1. (010)-oriented monoclinic SnPbSi3CGe4 surface in Cm, slab thickness = 7.8 Å: r2SCAN (remark: doubtful: it includes the strain energy of another functional's geometry) surface energy per unit area 0.72 J/m^2
2. C40 CrSi2 in P6222, (0001) surface, 10.5 Å film: CHGNet 0.3.0 (machine-learned potential) surface energy per unit area 0.54 J/m^2